First-principles data

SrCo2GeP in I4mm
functional: GGA-PBEsol
C33: 67.81 GPa
C44: 61.62 GPa
ħω_p (directional average): 3.609 eV
bare in-plane plasma frequency ωp,ab: 3.659 eV
Drude plasma energy ħω_p along the c axis: 3.507 eV
mean ρ0 × λ over crystal directions: 15.58 10⁻¹⁶ Ω m²

V4GaGe in P4/mmm
functional: HSE
C33: 322.6 GPa
C44: 107.6 GPa
Poisson's ratio (Voigt–Reuss–Hill average): 0.288
polycrystalline longitudinal sound velocity: 6.646 km s⁻¹
aggregate shear-wave velocity VS: 3.626 km s⁻¹
Debye temperature derived from elastic moduli: 506.6 K

BaNi2Si2N in I4/mmm
functional: HSE
C33: 239.7 GPa
C44: 59.72 GPa
Poisson's ratio (Voigt–Reuss–Hill average): 0.309
polycrystalline longitudinal sound velocity: 5.780 km s⁻¹
aggregate shear-wave velocity VS: 3.037 km s⁻¹
Debye temperature derived from elastic moduli: 406.7 K

V3Mo2 in I4/mmm
functional: GGA-PBEsol
C33: 381.2 GPa
C44: 32.83 GPa
ħω_p (directional average): 7.115 eV
bare in-plane plasma frequency ωp,ab: 7.448 eV
Drude plasma energy ħω_p along the c axis: 6.398 eV
mean ρ0 × λ over crystal directions: 5.663 10⁻¹⁶ Ω m²

Ir2TiAl4 in R-3m
functional: GGA-PBEsol
C33: 303.2 GPa
C44: 61.82 GPa
Poisson's ratio (Voigt–Reuss–Hill average): 0.331
polycrystalline longitudinal sound velocity: 5.544 km s⁻¹
aggregate shear-wave velocity VS: 2.784 km s⁻¹
Debye temperature derived from elastic moduli: 375.0 K

YRhCuSi2 in I-4m2
functional: GGA-PBEsol
C33: 235.4 GPa
C44: 82.21 GPa
ħω_p (directional average): 4.874 eV
bare in-plane plasma frequency ωp,ab: 4.210 eV
Drude plasma energy ħω_p along the c axis: 5.986 eV
mean ρ0 × λ over crystal directions: 10.81 10⁻¹⁶ Ω m²

Sr2PtRh3 in R-3m
functional: HSE
C33: 198.8 GPa
C44: 54.70 GPa
Poisson's ratio (Voigt–Reuss–Hill average): 0.303
polycrystalline longitudinal sound velocity: 4.438 km s⁻¹
aggregate shear-wave velocity VS: 2.360 km s⁻¹
Debye temperature derived from elastic moduli: 294.2 K

In3AsSb2 in P3m1
functional: GGA-PBEsol
C33: 85.60 GPa
C44: 19.44 GPa
Poisson's ratio (Voigt–Reuss–Hill average): 0.297
HV (empirical estimate): 3.279 GPa
polycrystalline longitudinal sound velocity: 3.649 km s⁻¹
aggregate shear-wave velocity VS: 1.961 km s⁻¹

Ca4GeTe5 in I4/mmm
functional: GGA-PBEsol
C33: 101.4 GPa
C44: 17.51 GPa
Poisson's ratio (Voigt–Reuss–Hill average): 0.241
polycrystalline longitudinal sound velocity: 4.042 km s⁻¹
aggregate shear-wave velocity VS: 2.360 km s⁻¹
Debye temperature derived from elastic moduli: 250.3 K

LaAu2AgGa2 in P-3m1
functional: GGA-PBEsol
C33: 116.1 GPa
C44: 30.32 GPa
ħω_p (directional average): 4.923 eV
bare in-plane plasma frequency ωp,ab: 5.541 eV
Drude plasma energy ħω_p along the c axis: 3.362 eV
mean ρ0 × λ over crystal directions: 12.88 10⁻¹⁶ Ω m²

Rb3YI6 in R-3
functional: HSE
C33: 10.87 GPa
C44: 3.73 GPa
Poisson's ratio (Voigt–Reuss–Hill average): 0.333
polycrystalline longitudinal sound velocity: 1.952 km s⁻¹
aggregate shear-wave velocity VS: 0.977 km s⁻¹
Debye temperature derived from elastic moduli: 87.16 K

Cs2TaSI5 in I4mm
functional: GGA-PBEsol
C33: 15.15 GPa
C44: 6.93 GPa
Poisson's ratio (Voigt–Reuss–Hill average): 0.270
polycrystalline longitudinal sound velocity: 1.892 km s⁻¹
aggregate shear-wave velocity VS: 1.062 km s⁻¹
Debye temperature derived from elastic moduli: 103.1 K

TaNbW2C3 in R3m
functional: GGA-PBEsol
C33: 516.1 GPa
C44: 134.0 GPa
Poisson's ratio (Voigt–Reuss–Hill average): 0.289
polycrystalline longitudinal sound velocity: 6.130 km s⁻¹
aggregate shear-wave velocity VS: 3.339 km s⁻¹
Debye temperature derived from elastic moduli: 489.6 K

TiCu4ZnAl2 in P4/mmm
functional: GGA-PBEsol
C33: 163.5 GPa
C44: 93.39 GPa
Poisson's ratio (Voigt–Reuss–Hill average): 0.318
polycrystalline longitudinal sound velocity: 5.653 km s⁻¹
aggregate shear-wave velocity VS: 2.921 km s⁻¹
Debye temperature derived from elastic moduli: 413.9 K

TiNiC in P-62m
functional: GGA-PBEsol
C33: 437.8 GPa
C44: 163.8 GPa
Poisson's ratio (Voigt–Reuss–Hill average): 0.279
polycrystalline longitudinal sound velocity: 8.251 km s⁻¹
aggregate shear-wave velocity VS: 4.565 km s⁻¹
Debye temperature derived from elastic moduli: 715.8 K

VCuAl in P4/nmm
functional: GGA-PBEsol
C33: 239.2 GPa
C44: 101.8 GPa
ħω_p (directional average): 4.488 eV
bare in-plane plasma frequency ωp,ab: 5.314 eV
Drude plasma energy ħω_p along the c axis: 1.989 eV
mean ρ0 × λ over crystal directions: 11.25 10⁻¹⁶ Ω m²